Calculated properties

F added to a threefold-coordinated C atom (bonded to three Si) near the interface of SiO2 with the polar surfaces of 4H-SiC, 0.9 Å into the 4H-SiC from interface 2, the C face, (000-1), of 4H-SiC against SiO2 by HISS (remark: one site in one model; shallow levels aren't counted; a lower structure may be missing) → stable charge state across the 4H-SiC band gap 0.00 e